First-principles data

triclinic Hg4Ti6Ta4O25 (space group P-1, #2) was studied in r2SCANh, where its calculated bandgap energy equals 2.90 eV.
hexagonal Pr2Os2I (space group P6_3/mmc, #194) was studied in hybrid DFT (HSE06) (remark: 4f levels left out), where its calculated bandgap energy equals 0.00 eV.
monoclinic Mg6Se5S (space group C2/m, #12) was studied in hybrid DFT (HSE06), where its calculated bandgap energy equals 2.79 eV.
Within hybrid DFT (HSE06), rhombohedral Al7Sb3Te7 (space group R3, #146) is found to have a calculated bandgap energy of 2.42 eV.